Computed values

tetragonal NiHfP₂ in P4/nmm, Pᵢ⁰, supercell of 32 atoms / DFT-PBEsol (remark: doubtful: the average over energy may be far from the value at the Fermi level itself, and can even change the other way) / electronic DOS in a window of about ±0.4 eV centered on the Fermi energy 0.407 states/eV per atom
Ca2AuCuP2 in P-6m2, neutral Au-on-Ca antisite, 24-atom cell / rev-vdW-DF2 (remark: doubtful: the average over energy may be far from the value at the Fermi level itself, and can even change the other way) / electronic DOS in a window of about ±0.4 eV centered on the Fermi energy 0.127 states/eV per atom
Nb4SnC2P in P-6m2, Bi substituting for Sn, 1 in 4 / HISS / electronic DOS in a window of about ±0.4 eV centered on the Fermi energy 0.351 states/eV per atom
orthorhombic SnGe₁₁ in C222, V_Ge⁰ (site 5 of 5), supercell of 24 atoms / DFT-r2SCAN / electronic DOS in a window of about ±0.4 eV centered on the Fermi energy 0.203 states/eV per atom
cubic V₃Mo₅ in Im3̄m, v_V⁰, supercell of 32 atoms / DFT-HSE06 / electronic DOS in a window of about ±0.4 eV centered on the Fermi energy 0.590 states/eV per atom
orthorhombic Ca₄AuGa₃ in Pmm2 / DFT-HSE06 / electronic DOS in a window of about ±0.4 eV centered on the Fermi energy 0.499 states/eV per atom
triclinic HfTi₂N₃ in P1̄, Hf_Ti⁰ (site 2 of 2), supercell of 24 atoms / BEEF-vdW / electronic DOS in a window of about ±0.4 eV centered on the Fermi energy 0.418 states/eV per atom
trigonal W₂TiMoS₈ in P3m1, Sb_Mo, sublattice concentration 1/4 / GFN1-xTB (tight binding) (remark: doubtful: it relaxed to a cell whose proportions differ from the given one's by over 8%) / electronic DOS in a window of about ±0.4 eV centered on the Fermi energy 0.371 states/eV per atom
Ta2RuFe3 in P63/mmc, neutral Fe vacancy, 36-atom cell / DFT-HSE06 / electronic DOS in a window of about ±0.4 eV centered on the Fermi energy 0.595 states/eV per atom / near-E_F spin polarization 18.39 % / cell spin magnetic moment 48.99 Bohr magnetons / largest single-site spin moment (m_max) 3.180 Bohr magnetons
orthorhombic CaNb₁₁Au₄ in Immm, closely spaced dopants / DFT-HSE06 / electronic DOS in a window of about ±0.4 eV centered on the Fermi energy 0.817 states/eV per atom
tetragonal NbCoAl₅ in P4/mmm, Nb_Co⁰, supercell of 28 atoms / OFR2 / electronic DOS in a window of about ±0.4 eV centered on the Fermi energy 0.521 states/eV per atom
tetragonal HfZr₂Pd in P4/mmm, Hfᵢ⁰, supercell of 32 atoms / vdW-DF-cx / electronic DOS in a window of about ±0.4 eV centered on the Fermi energy 0.986 states/eV per atom
monoclinic SiGe₁₇C₂ in Cm, closely spaced dopants / GFN1-xTB (tight binding) / electronic DOS in a window of about ±0.4 eV centered on the Fermi energy 0.135 states/eV per atom
rhombohedral CoPd₅ in R32, Cu_Co, sublattice concentration 1/4 / DFT-PBEsol / electronic DOS in a window of about ±0.4 eV centered on the Fermi energy 1.439 states/eV per atom / near-E_F spin polarization -40.27 % / cell spin magnetic moment 12.83 Bohr magnetons / largest single-site spin moment (m_max) 2.220 Bohr magnetons
tetragonal PbCuAsF in P4/nmm / DFT-r2SCAN / electronic DOS in a window of about ±0.4 eV centered on the Fermi energy 0.320 states/eV per atom
tetragonal Ba₂Au₄GaGe₃ in P4̄m2, Hᵢ⁰, supercell of 30 atoms / DFT-PBEsol (remark: doubtful: the average over energy may be far from the value at the Fermi level itself, and can even change the other way) / electronic DOS in a window of about ±0.4 eV centered on the Fermi energy 0.440 states/eV per atom
tetragonal Sr₂PdNi₃Sn₄ in P4̄m2, V_Sn⁰ (site 2 of 3), supercell of 30 atoms / DFT-PBEsol / electronic DOS in a window of about ±0.4 eV centered on the Fermi energy 0.678 states/eV per atom
hexagonal YSi₂ in P6/mmm / DFT-PBEsol / electronic DOS in a window of about ±0.4 eV centered on the Fermi energy 0.536 states/eV per atom
TiV5W2 in I4/mmm, Ta substituting for Ti, 1 in 4 / DFT-PBEsol / electronic DOS in a window of about ±0.4 eV centered on the Fermi energy 1.352 states/eV per atom
cubic MnFe₃Te₄ in P4̄3m / WC (remark: not the ground state) / electronic DOS in a window of about ±0.4 eV centered on the Fermi energy 1.173 states/eV per atom / near-E_F spin polarization -33.94 % / largest single-site spin moment (m_max) 2.299 Bohr magnetons
monoclinic Zr₅Ga₂C₃ in C2/m, Al_Ga, sublattice concentration 1/6 / DFT-PBEsol (remark: doubtful: it relaxed to a cell whose proportions differ from the given one's by over 8%) / electronic DOS in a window of about ±0.4 eV centered on the Fermi energy 0.347 states/eV per atom
tetragonal HfNb₂Mo in P4/mmm, Cr_Nb, sublattice concentration 1/16 / HSE12s / electronic DOS in a window of about ±0.4 eV centered on the Fermi energy 0.958 states/eV per atom
tetragonal HgFeC₄N₄S₄ in I4̄, Se_S, sublattice concentration 1/8 / DFT-r2SCAN / electronic DOS in a window of about ±0.4 eV centered on the Fermi energy 0.104 states/eV per atom / near-E_F spin polarization -99.97 % / cell spin magnetic moment 8 Bohr magnetons / largest single-site spin moment (m_max) 3.482 Bohr magnetons
Ti2Sn3Se10 in P-1, Te substituting for Se (site 2 of 5), 1 in 20 / DFT (LDA) / electronic DOS in a window of about ±0.4 eV centered on the Fermi energy 0.402 states/eV per atom